Calculated properties

* ZrCoGe (Pnma), (210) surface: r2SCAN surface energy 1.88 J/m2